Simulation summary

LuGaO3 (R32) by r2SCAN meta-GGA => enthalpy of formation -2.85 eV/atom
V2Pd (Fmmm, #69) by SCAN+rVV10 => enthalpy of formation -0.20 eV/atom
HfSnPtSe3S3 (P1) by r2SCAN+rVV10 => enthalpy of formation -0.84 eV/atom
OsPdSb (F-43m) by HSE06 hybrid DFT => enthalpy of formation 0.23 eV/atom